Simulation summary

Calculations on the initial uptake of MoCl5 after the inhibitor (dimethylamino)trimethylsilane (100 Pa; a full layer wherever it stays) on Cu₂O(100) at a bridging OH coverage of 5.6 nm⁻² (a proxy for the native oxide on Cu) versus amorphous SiO₂ at a surface OH coverage of 4.1 nm⁻² (precursor at 10 Pa) with transition-state theory on optB88-vdW//r2SCAN+rVV10 (no better than guessing on published processes) (remark: r2SCAN+rVV10 missed its lab check on sticking probabilities; first steps on ideal surfaces, not a film's selectivity; one patch of a glass that a learned potential made; the slab has a lower form; this approach missed its lab check on selectivity; uptake on oxidised Cu is rough) yield a log10 of the uptake rate on oxidised Cu over that on SiO2 (250 °C) of -3.9.